Simulation summary

TiH(NH2)F adsorbed on the N/Ti-terminated TiN(100) surface was studied in rev-vdW-DF2, where its nearest surface N distance from adsorbate Ti equals 1.90 Å, its shortest Ti-Ti bond length at the adsorbate/surface interface equals 2.91 Å, its nearest surface Ti distance from adsorbate F equals 2.29 Å, its nearest surface Ti distance from adsorbate H equals 1.92 Å, its nearest surface Ti distance from adsorbate N equals 2.27 Å and its d(Ti–F) in the adsorbate equals 1.90 Å.